{"formula": "Cs₂PtTe₂", "sg": "Immm, #71", "xc": "HSE", "theoretical electronic band gap [eV]": 1.77}